Calculated properties

[transition-state theory on ωB97M-V//r2SCAN+rVV10] amorphous SiO2 film surface with an areal OH density of 4.1/nm², reaction O-H* + Mo(cht)(CO)3 → O-Mo(CO)3(cht·H)* (Mo(cht)(CO)3 = tricarbonyl(cycloheptatriene)molybdenum) at a full inhibitor layer of trimethoxy(propyl)silane (bound by Si(nPr)(OMe)3 + H* → SiC5H13O2* + CH4O; 2.8 per nm²), 1.45 nm² cell, gas at 10 Pa (remark: not checked against measurements; from a constrained structure, not a true saddle; one patch of a glass that a learned potential made; the slab has a lower form; with estimated vibrations): log10 of the rate constant of the reaction from the adsorbed state in s⁻¹ (250 °C) = -14.6